At the r2SCAN+rVV10 level, rhombohedral potassium lithium phosphide KLi2P [R-3m] shows a net spin moment of 0.00 Bohr magnetons per atom. According to HSE06, orthorhombic sodium magnesium niobium oxide NaMgNbO4 [Imma] has a calculated Eg^dir of 4.30 eV. At the GGA-PBEsol level, monoclinic potassium gold fluoride K3Au2F9 [C2/m] shows a net spin moment of 0.00 Bohr magnetons per atom. According to r2SCAN+rVV10, tetragonal silver barium telluride Ag2BaTe2 [I4/mmm] (no spin) has a calculated Eg^dir of 1.14 eV. At the r2SCAN+rVV10 level, Rb2PuCl5 [Pnma] shows a rigidity modulus of 12 GPa and an elastic modulus of 31 GPa. At the rev-vdW-DF2 level, tetragonal GeCl2 [P4_2/mnm] shows a volume of 26.4 Å3/atom. At the r²SCAN level, triclinic uranium tantalum tungsten nitride U2TaWN6 [P-1] shows a highest magnetic moment on any atom of 1.42 μ_B, a magnetisation μ0M of 0.00 T, a magnitude of the spin polarisation P at the Fermi energy of 0.0 % and an energy of the lowest non-ferromagnetic order relative to the ferromagnetic state of -8.4 meV per magnetic atom. According to r²SCAN, hexagonal Cs4BSe2I3 [P-62m] (no spin) has a volume of 49.9 Å3/atom. At the r2SCAN+rVV10 level, CsCl-type RbI [Pm-3m] shows a calculated density of 4.23 g/cm³ and an energy of cohesion of 2.85 eV/atom. Experimentally, RbI (Fm-3m) has a cohesive energy of 123.6 kcal/mol, or 2.68 eV per atom. Experimentally, RbI (cubic, Fm-3m) has a density of 3.551 g/cm³ (single crystal, 300 K). At the r²SCAN level, Li2MgMn3O8 [R-3m] shows a calculated density of 4.02 g/cm³ and an energy of cohesion of 4.95 eV/atom. At the HSE06 level, rhombohedral barium holmium oxide Ba3Ho4O9 [R3] shows a calculated density of 7.55 g/cm³ and an E_hull (compound itself excluded from the hull) of 1 meV/atom. At the r²SCAN level, trigonal Ti2N2S [P-3m1] shows a net spin moment of 0.00 Bohr magnetons per atom. According to r²SCAN, Pt2TeSe3 [P3m1] has a net spin moment of 0.00 Bohr magnetons per atom. According to PBE+U linear response, mean field, rhombohedral thallium cobalt bromide TlCoBr3 [R-3c] (transition: Néel) has a mean-field Néel temperature T_N from linear-response theory of 251 K. At the r2SCAN+rVV10 level, Ag3BO3 [R32] shows an E_f of -0.98 eV/atom. At the r²SCAN level, orthorhombic LaCr2SiN [Cmcm] shows a highest magnetic moment on any atom of 2.23 μ_B, a magnetisation μ0M of 0.00 T, a magnitude of the spin polarisation P at the Fermi energy of 0.0 % and an energy of the lowest non-ferromagnetic order relative to the ferromagnetic state of -249.6 meV per magnetic atom.